Simulation summary

When the etch step (*O)3Si(OH) + HF(g) → (*O)3SiF + H2O(g) (HF replacing OH, with a neighbouring group of the surface as the proton's relay) on α-quartz SiO2(10-10) with 7.6 vicinal silanols per nm² (1.31 nm² cell) is calculated with transition-state theory on r2SCAN+rVV10 (remark: this method missed its lab check on barriers; a higher saddle may lie on the way), the log10 of the elementary-step rate per free surface site in s⁻¹ from the gas at p = 1 Torr and T = 250 °C is -6.7, the log10 of the elementary-step rate per free surface site in s⁻¹ from the gas at p = 1 Torr and T = 600 °C is -3.1, the log10 of the elementary-step rate constant in s⁻¹ from the adsorbed state at T = 25 °C is -14.0, the log10 of the elementary-step rate constant in s⁻¹ from the adsorbed state at T = 250 °C is -2.7 and the log10 of the elementary-step rate constant in s⁻¹ from the adsorbed state at T = 600 °C is 3.3.
We ran transition-state theory on RPBE//r2SCAN+rVV10 on the reaction GeH4(g) → GeH3* + H* (dissociative adsorption) at two neighbouring rebonded atoms at a step's foot (bare Si and bare Si) on clean silicon (001) 2×1 surface with SB steps of the rebonded type (4.73 nm² surface cell) (remark: r2SCAN+rVV10 missed its lab check on barriers; the steps were kept buckled, though a level form with spins is lower in some methods) and found that its common logarithm of the barrier-crossing frequency per free site, in s⁻¹, from the gas at 1 Torr and 400 °C is 1.8, its common logarithm of the barrier-crossing frequency per free site, in s⁻¹, from the gas at 1 Torr and 600 °C is 2.0, its common logarithm of the barrier-crossing frequency per free site, in s⁻¹, from the gas at 1 Torr and 800 °C is 2.2 and its common logarithm of the barrier-crossing frequency per free site, in s⁻¹, from the gas at 1 Torr and 1000 °C is 2.4.
When the etch step (*Ge)2GeF2 + HF(g) → (*Ge)GeF3 + *GeH (HF breaking the Ge-Ge back bond; once the site has reacted with 1 F2) on Si0.5Ge0.5(100)-(2×1), with one F on each dimer atom (1.22 nm² cell) is calculated with transition-state theory on ωB97M-V//r2SCAN+rVV10 (remark: r2SCAN+rVV10 missed its lab check on barriers; one random arrangement of the alloy), the log10 of the gas-surface reaction rate per open site in s⁻¹ at 1 Torr and 25 °C, gas phase as the initial state is -22.7, the log10 of the gas-surface reaction rate per open site in s⁻¹ at 1 Torr and 250 °C, gas phase as the initial state is -11.7, the log10 of the gas-surface reaction rate per open site in s⁻¹ at 1 Torr and 600 °C, gas phase as the initial state is -5.7, the log10 k_ads→TS (s⁻¹) at 25 °C, adsorbed state as reactant is -21.4, the log10 k_ads→TS (s⁻¹) at 250 °C, adsorbed state as reactant is -6.7 and the log10 k_ads→TS (s⁻¹) at 600 °C, adsorbed state as reactant is 1.0.